Compound, Case, Method, Remark, Local s spin magnetization inside the PAW sphere [electrons], p component of the local spin magnetization in the PAW sphere [electrons], d-orbital spin population in the atom's PAW sphere [electrons]
a-InGaZnO4 (cooling rate 270 K/ps), "In atom (neighbours O at 2.01, 2.06, 2.14, 2.26, 2.36 and 2.51 Å; nearest metal Ga at 3.01 Å; 5.23 Å from the defect) at an O vacancy (charge +1; the missing O was bonded to 2 Ga and 1 Zn; nearest metals Ga at 1.8 Å, Ga at 2.0 Å, Zn at 2.5 Å, Zn at 3.1 Å and In at 3.3 Å)", r2SCAN, a learned potential made the glass; this form is never the stable one in HSE06, 0.001, 0.000, 0.000